PBEsol predicts that Ir2MnMo (space group P4/mmm) has a compression modulus of 316 GPa.

HSE06 gives CsRb3Gd4Te8 (space group R-3m) a compression modulus of 28 GPa.